Crystal	Symmetry	Functional	Nearest-neighbour bond length d(Ca–Cu) [Å]	Nearest-neighbour bond length d(Ca–Ga) [Å]
Ca6CuGa5	Cmmm	DFT-r2SCAN	3.11	3.12